Computed values

* Hf3Au2N2 (R-3m): DFT-r2SCAN net magnetization 0.00 μ_B/atom
* Bi$_2$Zr$_5$O$_{13}$ (bismuth zirconium oxide) (P2$_1$/c): DFT-PBEsol B$_0$ 107 GPa
* N$_4$O$_4$Ti$_6$Tl (P2$_1$/m): DFT-r2SCAN cell volume per atom 11.9 A^3/atom
* Ba$_{12}$PdS$_{28}$Zn$_{11}$Zr$_2$ (Fmm2): DD-r2SCANH with spin-orbit coupling smallest vertical gap relative to the band gap E$_g$, both from DD-r2SCANH 0.03 eV
* Cd$_4$Se$_3$Te (P$\bar{4}$3m): HSE06 with spin-orbit coupling E$_g$,dir − E$_g$ (HSE06+SOC) 0.00 eV, HSE06 band gap reduction due to spin-orbit coupling 0.19 eV
* Sr$_2$Al$_2$O$_5$ (strontium aluminum oxide) (Pbam): DFT-r2SCAN calculated density 4.78 g/cm³, cohesive energy 5.97 eV per atom
* BaCuGe (barium copper germanide) (C2/m), (110) surface: DFT-r2SCAN γ$_{surf}$ 0.57 J/m²
* Ga$_4$O$_5$ (gallium oxide) (P$\bar{1}$), non-spin-polarized: DFT-r2SCAN formation energy per atom -1.82 eV per atom
* intermetallic La$_4$PdGa$_{12}$ (Im$\bar{3}$m): DFT-r2SCAN elastic shear modulus 51 GPa, E 125 GPa
* CsNaCa2Re2O10 (P21/m): DFT-r2SCAN cell volume per atom 15.9 A^3/atom
* Pb$_3$Ir$_3$O$_{11}$ (lead iridium oxide) (Pn$\bar{3}$), (111) surface: DFT-r2SCAN work function Φ 6.16 eV
* BeF$_4$LuO$_4$PZn (Cm): DFT-r2SCAN net magnetization 0.00 μ_B/atom
* disodium tellurate (Na$_2$TeO$_4$) (Pbcn), (110) surface: DFT-r2SCAN E$_{vac}$ − E$_{VBM}$ 5.97 eV
* MgRuAl2 (P4/mmm): DFT-r2SCAN cell volume per atom 15.3 A^3/atom
* orthorhombic praseodymium orthogallate: DFT-r2SCAN B$_0$ 183 GPa
* CoAl3 (P63/mmc): DFT-r2SCAN net magnetization 0.00 μ_B/atom